1. CuAu-I ordered InGaAs2, substitutional Be on the Ga site, alternating In and Ga (001) planes (real alloy largely random), charge state -1: r2SCAN (remark: such values missed their lab check; one k-point can split like atoms by about 0.3 eV) As 3d ΔBE (initial state, defective minus perfect crystal, 4-atom average at 2.3 Å from the defect center) -0.44 eV
2. GaAs, Ga-on-As antisite next to a Ga-on-As antisite, defect charge of -2: r2SCAN (remark: such values missed their lab check; one k-point can split like atoms by about 0.3 eV) As 3d ΔBE (initial state, defective minus perfect crystal, 2-atom average at 3.5 Å from the defect center) -0.69 eV, initial-state As 3d BE shift vs. pristine bulk (one atom, 4.5 Å from defect center) -0.48 eV, As 3d ΔBE (initial state, defective minus perfect crystal, 4-atom average at 5.2 Å from the defect center) -0.45 eV